DFT results

[r²SCAN] iridium monosilicide (space group Pnma), Ar hopping between interstitial positions, on the way Ar takes a site of Si and pushes that atom out, at the highest saddle for diffusion within the (001) plane, Ar next to 3 Ir and 3 Si, host Ir/Si displaced off the lattice sites: minimum Ar-Ir distance = 2.33 Å, minimum Ar-Si distance = 2.40 Å, Ar–vacancy distance (vacancy on the nearest ideal Si site) = 1.38 Å, shortest Ar–V_Ir distance = 1.5 Å, Ar jump distance = 2.46 Å